crystal  symmetry  system  functional  remark  result
TiN(001)/a-SiO2/TiN(001) stack with 1.7 extra O atoms per nm²  -  Ti atom (bonded to 1 O at 1.78 Å and 5 N at 2.08 to 2.38 Å; bonded to the added O; 0.3 Å outside the electrode's outer plane) at interstitial O (2.0 Å into the amorphous SiO2 from the electrode's outer plane) in a stack  PBEsol ΔSCF on r²SCAN geometries  atoms' shifts narrowly missed their lab check; one small model of the interface  E_B(Ti 2p, with defect) − E_B(Ti 2p, same atom without defect) 0.70 eV; Ti 2p initial-state shift referenced to the same atom without the defect 0.34 eV; final-state contribution to the Ti 2p core-level shift relative to the same atom without the defect 0.36 eV
clean RuAl(110)  -  surface Ru atom (bonded to 6 Al and 4 Ru, and to N of the adsorbate; 0.2 Å above the adsorbate-free surface's top heavy atom) beside intact adsorbed tBuNH2, adsorbate coverage of 1.00 per nm²  r²SCAN on r²SCAN+rVV10 geometries  -  Q_Bader of Ru (ground state) -1.49 e; q_Bader(Ru) with the core hole (hole charge included) -1.36 e
antipolar Pbca ZrO2 co-doped with 3.12% La and 3.12% Ga on the cation sublattice and charge-compensated by 1.56% vacancies on the O sublattice  -  zero external stress, random alloy modelled by one Zr30LaGaO63 SQS  HSE06 on r²SCAN+rVV10 geometries  not checked against measurements  energy relative to the polar orthorhombic Pca2_1 phase -10.9 meV per formula unit
a-InGaZnO4 at a low density of 4.75 g/cm³  -  Ga atom (bonded to 4 O; 2.53 Å from the defect) at interstitial H (charge -1; as a hydroxyl; nearest metals Ga at 2.4 Å, Ga at 2.5 Å, Zn at 2.5 Å, Zn at 3.2 Å and In at 3.4 Å)  HSE06 on r²SCAN geometries  such values missed their lab check; a learned potential made the glass; metals trap two of the electrons, and in HSE06 such forms are almost never as stable as charge +1; includes a lasting rearrangement of the glass  quadrupole interaction constant C_Q of the ⁷¹Ga nucleus 13.7 MHz
amorphous oxide with a metal composition of In:Ga:Zn = 1:3:2  -  O atom (bonded to 2 Ga and 1 Zn; 3.51 Å from the defect) at an O vacancy holding one H (charge -1; as H on metal; the missing O was bonded to 3 Ga; nearest metals Ga at 1.6 Å, Ga at 1.8 Å, Ga at 2.1 Å, Ga at 3.4 Å and Ga at 3.6 Å)  HSE06 on r²SCAN geometries  such values missed their lab check; a learned potential made the glass; metals trap two of the electrons, and in HSE06 such forms are almost never as stable as charge +1  ¹⁷O quadrupolar coupling constant C_Q 4.22 MHz
amorphous In-Ga mixed oxide with a molar In-to-Ga ratio of 1:5  -  O vacancy (charge +1; the missing O was bonded to 1 In and 2 Ga; nearest metals Ga at 1.5 Å, Ga at 2.0 Å, In at 2.5 Å, Ga at 3.3 Å and Ga at 3.6 Å)  r2SCAN  not checked against measurements; a learned potential made the glass; this form is never the stable one in HSE06  In, Ga and H hyperfine-induced ESR width (SD of the full spectrum about its centre) 56.3 mT; standard deviation of the full EPR spectrum due to In, Ga and H hyperfine splittings excluding the largest-contributing nucleus 26.8 mT; participation ratio P of the spin distribution (~180-atom cell, whole cell = 1) 0.042
diamond cubic Si  Fd-3m  B on Si's site next to interstitial Cr, charge 0, spin 5/2, about C3v symmetry, nucleus: Si with 4 Si at 2.36 to 2.41 Å and 1 Cr at 2.79 Å, 2.79 Å from the atom with the most spin, mean of 3 alike  PBEsol on HSE06 geometries  -  net unpaired spin inside the atomic Voronoi polyhedron 0.072 electrons
the reaction Al(CH3CH(CH2)CH3)(Cp)* → Al(CH3CH(CH2)CH3)* + (Cp)* on Al-terminated γ-TiAl(110)  -  -  rev-vdW-DF2  this method missed its lab check; no saddle, as the path falls straight to the products  maximum energy along the proposed reaction path, relative to the adsorbed reactant 0.11 eV
hydroxylated α-cristobalite SiO2(101) (single silanols, 4.9 OH/nm²)  -  surface O atom (bonded to H and Si, and to Hf of the adsorbate; level with the adsorbate-free surface's top heavy atom) beside the adsorbed product of the step O-Hf(NEt2)3* + NH3 → O-Hf(NH2)(NEt2)2* + HNEt2 (earlier: Hf(NEt2)4 binds at O-H and loses NEt2 as HNEt2), adsorbate coverage of 0.61 per nm²  r²SCAN+rVV10  the product may have lower forms  d(O–H) 0.97 Å; d(O–Si) 1.65 Å; bond length between surface O and adsorbate Hf 2.51 Å
Ta2Se  No. 129  cell and coordinates from the r²SCAN meta-GGA  r²SCAN + Boltzmann transport with a constant mean free path  not checked against measurements; without dispersion, so weakly bound layers or chains may lie too far apart  transverse ordinary magnetoresistance Δρ/ρ_0 (three-axis mean, B × mean free path = 100 T·nm) 2.5 %; transverse ordinary magnetoresistance Δρ/ρ_0 (three-axis mean, B × mean free path = 1000 T·nm) 76 %; ordinary (orbital) longitudinal magnetoresistance averaged over three axes at a field–mean-free-path product of 100 T nm 0.76 %; ordinary (orbital) longitudinal magnetoresistance averaged over three axes at a field–mean-free-path product of 1000 T nm 19 %
Ag adatom on suspended graphene containing a divacancy (DV)  -  -  HSE06+rVV10 on r²SCAN+rVV10 geometries  not checked against measurements; leaving the opening costs more  through-sheet diffusion barrier from the deepest site 2.21 eV
single S_Si defect in the first atomic layer of Ni/Si-terminated NiSi(111)  -  c > a > b cell setting  RPBE on rescaled rev-vdW-DF2 geometries  the same calculation in rev-vdW-DF2 missed its lab check on pure metals  energy to replace one silicon atom with sulfur, using gaseous H2S minus H2 as the source and solid silicon as the sink -0.21 eV; segregation energy relative to the equivalent site 4.9 Å below the surface (negative if this site is favored) -1.64 eV
rhombohedral BaTiO3  -  F_i  HSE06  a lower state may be missing; a further charge may be stable; this method missed its lab check  lowest thermodynamically stable charge state -1 e
MgCp2 adsorbed on AlN(0001), with NH2 on three in four of the top Al atoms and NH3 on the rest  -  coverage 1.00 × 10¹⁴ cm⁻², molecular state  HSE06-D3//r²SCAN+rVV10  not checked against measurements; the slab has an unscreened polarization field  adsorption energy (negative if bound) -0.55 eV
hexagonal GaN  -  Al_i, in the lowest-lying minimum on its diffusion path  PBEsol  a rival form or path lies close; not checked against measurements  minimum principal component of the elastic dipole tensor, charge state +1, Fermi level at the valence band maximum (positive for expansion) 12.5 eV; middle eigenvalue of the elastic dipole tensor, charge state +1, E_F at the valence band maximum (positive for lattice expansion) 18.4 eV; P_1 in the +1 charge state for E_F = E_v (elastic dipole principal values ordered P_1 ≥ P_2 ≥ P_3, positive for dilatation of the crystal) 33.1 eV
the aqueous cleavage of the Si-O bond of Si(OSiH3)2(OCH3)-OSiH3 (a cluster model of SiO2) by water (helped by H3PO4)  -  3 further explicit waters, etchant at 1 mol/L, an alternative to the lowest path found, associative path  ωB97M-V/SMD//B3LYP-D4  this method missed its lab check  overall free-energy barrier ΔG‡ (25 °C, largest climb from the reactants or any earlier minimum) 120.5 kJ mol⁻¹
adsorbed layer of CH on Si-terminated TaSi2(10-12)  -  cell cross-section 1.53 nm^2  RPBE//rev-vdW-DF2  not checked against measurements; the surface itself rearranges  ΔE_f per adsorbate at 7.9 nm^-2 vs. CH4(g) and H2(g), mean 1.57 eV; ΔE_f per adsorbate at 9.8 nm^-2 vs. CH4(g) and H2(g), mean 1.72 eV; ΔE_f per adsorbate at 10.5 nm^-2 vs. CH4(g) and H2(g), mean 1.77 eV
gaseous Fe(CO)(NO)2  -  name: carbonyldinitrosyliron  ωB97X-D3(BJ)  -  zero point energy (ZPE) 0.584 eV; lowest harmonic vibrational frequency 41 cm⁻¹; largest harmonic wavenumber 2196 cm⁻¹
boron–tellurium neutral-atom pair in isolation  -  head-on impact, CM-frame energies, lowest electronic state obtained  scalar-relativistic LDA  not checked against measurements  turning-point distance for a collision energy of 1 eV 1.470 Å; turning-point distance for a collision energy of 3 eV 1.421 Å; turning-point distance for a collision energy of 10 eV 1.300 Å; turning-point distance for a collision energy of 30 eV 1.113 Å; turning-point distance for a collision energy of 100 eV 0.845 Å; turning-point distance for a collision energy of 300 eV 0.620 Å
bixbyite In2O3  No. 206  C_O-C_O, lowest formation energy configuration for each q  r2SCAN  not checked against measurements  minimum principal component of the elastic dipole tensor, charge state +2, Fermi level at the valence band maximum (positive for expansion) 5.5 eV; middle eigenvalue of the elastic dipole tensor, charge state +2, E_F at the valence band maximum (positive for lattice expansion) 10.9 eV; P_1 in the +2 charge state for E_F = E_v (elastic dipole principal values ordered P_1 ≥ P_2 ≥ P_3, positive for dilatation of the crystal) 16.5 eV
homogeneous gas reaction MoO2I2 + NH3 → MoO(NH2)(OH)I2 (addition route)  -  -  transition-state theory with Eckart tunneling on r²SCAN-D4//ωB97X-D3(BJ)  not checked against measurements; may be far slower at low pressure  log₁₀ of the second-order rate constant (cm³ molecule⁻¹ s⁻¹) in the infinite-pressure limit at 100 °C -25.6; log₁₀ of the second-order rate constant (cm³ molecule⁻¹ s⁻¹) in the infinite-pressure limit at 200 °C -23.1; log₁₀ of the second-order rate constant (cm³ molecule⁻¹ s⁻¹) in the infinite-pressure limit at 300 °C -21.4; log₁₀ of the second-order rate constant (cm³ molecule⁻¹ s⁻¹) in the infinite-pressure limit at 400 °C -20.2
(0001) surface of β-Si3N4 with 6.0 OH and 6.0 NH groups per square nanometre  -  reaction O-[C3H9Si]* + MoCl5 → O-MoCl4* + [C3H9Si]Cl at a full inhibitor layer of (dimethylamino)trimethylsilane (bound by SiMe3(NMe2) + H* → SiC3H9* + C2H7N; 2.0 per nm²), supercell area 1.50 nm², p_gas = 10 Pa  transition-state theory on r²SCAN+rVV10  not checked against measurements; from a constrained structure, not a true saddle; the separated products may be too high; the slab has a lower form; with estimated vibrations  log10 of the net turnover frequency in s⁻¹ at 250 °C, neglecting competing reactions -17.3; log10 of the net turnover frequency in s⁻¹ at 400 °C, neglecting competing reactions -13.6; log10 of the net turnover frequency in s⁻¹ at 550 °C, neglecting competing reactions -11.2
hydroxylated monoclinic HfO2 (-111) facet with 2.3 terminal OH and 2.3 μ-OH groups per nm²  -  N atom (in C2H7N, which has no bond to the surface; bonded to H and 2 C; donating an H bond to O) of reacted Zr(NMe2)4 (split into C6H18N3Zr (on Hf and O) and C2H7N (with H from the slab, with no bond to the surface)), adsorbate coverage of 0.76 per nm²  HSE06 ΔSCF on r²SCAN+rVV10 geometries  not checked against measurements; other products may be lower  N 1s XPS chemical shift referenced to nitrogen bonded to 2 C and Zr in gaseous tetrakis(dimethylamido)zirconium(IV) 0.97 eV
wurtzite Al0.67Sc0.33N doped with 16.7% B on the cation sites  -  zero external stress, random alloy modelled by one Al24Sc16B8N48 SQS  r2SCAN  the same calculation in r2SCAN+rVV10 missed its lab check  basal-plane high-frequency permittivity ε_∞,11, 3 ∥ c 5.28; ε∞ (E ∥ c) 5.37
(001)-oriented TiO2/SiO2 superlattice in the rutile structure  -  1 and 3 cation planes in turn, stress-free, space group Cmmm, the ideal rutile cell's axes a ≤ b  PBEsol on r²SCAN+rVV10 geometries  this method missed its lab check  ion-clamped dielectric constant in the a direction 4.38; bb component of the electronic dielectric tensor 4.38; optical permittivity ε_∞ along c 4.93
zinc-blende ZnSe  F-43m  Ge on Zn's site  HSE06  -  shortest Ge–Se separation, defect charge +1 2.50 Å; off-center displacement of Ge (charge state +1) 0.04 Å
gas-phase electron-impact dissociative ionization CF2BrCF2Br + e⁻ → Br⁺ + CF2BrCF2 + 2e⁻  -  parent molecule: 1,2-dibromotetrafluoroethane  PBE0-D3(BJ)//ωB97X-D3(BJ)  -  0 K thermochemical limit for the reaction 14.50 eV
gas-phase reaction SnCl2(NHMe2) → SnCl2 + HNMe2  -  -  ωB97M(2)//PBE0-D3(BJ)  not checked against measurements  enthalpy of bond dissociation at 298 K 114.5 kJ mol⁻¹
activated complex in the gas-phase protolytic reaction between GeH4 and HCl that yields GeH3Cl and H2  -  singlet PES  ωB97X-D3(BJ)  -  Ge···H separation in the bond undergoing cleavage 1.83 Å; Mayer bond index of the breaking Ge···H bond 0.36; H···Cl separation in the bond undergoing cleavage 1.77 Å; Mayer bond index of the breaking H···Cl bond 0.26; Ge-Cl distance (forming bond) 2.63 Å; forming-bond Ge-Cl Mayer BO 0.47
Zr(NEtMe)4 adsorbed on bare α-Al2O3(0001)  -  coverage 0.73 × 10¹⁴ cm⁻², molecular state  r²SCAN+rVV10  -  net Bader charge of the adsorbate -0.14 e; adsorption-induced vacuum level shift -0.73 eV
single ruthenium adatom at an A-type step, with its square microfacet, on Rh(111)  -  -  RPBE  the same calculation in r2SCAN+rVV10 missed its lab check on barriers; functionals disagree on its spin  upper-terrace diffusion barrier (hopping) 0.209 eV; hopping activation energy along the base of the step 0.732 eV; step-descent barrier by hopping, from the upper step edge 0.613 eV; E_ES (hopping), descent saddle relative to terrace saddle 0.459 eV; E_a for step descent by exchange (initial state at the upper step edge) 0.213 eV; Ehrlich–Schwoebel barrier for exchange (step-descent saddle energy minus terrace saddle energy) 0.059 eV
zinc blende GaAs  -  P_Ga, net charge +1, 1 unpaired e⁻, 1E20 defects/cc, free-carrier scattering omitted  HSE06 (partly with r²SCAN force constants) + T-matrix and Boltzmann transport  the same calculation in r2SCAN missed its lab check on dopants that give free carriers; leaves out scattering by the defect's spin or reorientation; from a small supercell, whose images affect the defect strongly  κ_lat at room temperature with the defects modeled as pure mass disorder 41.1 W/(m·K)